Calculated properties

With a mean-field microkinetic model on optB88-vdW//rev-vdW-DF2 (worse than guessing on published processes), we obtain for thermal ALD of PtSi on Si-terminated PtSi(011) (b < a < c setting) using Pt(acac)2 followed by SiH3CH3 (doses: 10 Pa for 2 s then 100 Pa for 10 s, with 5 s purges, acac: acetylacetonate) (remark: this model missed its lab check; the model has no sink for the precursor's carbon, so any that stays limits growth; saturation is unsure, as dense layers rebuild the surface; no growth of PtSi, with solid SiO2 favoured; that may be false, as this functional puts deposition too far uphill; not yet steady) a net Pt growth per cycle (300 °C) of 0.031 atoms/nm² and a net Si growth per cycle (300 °C) of 0.031 atoms/nm².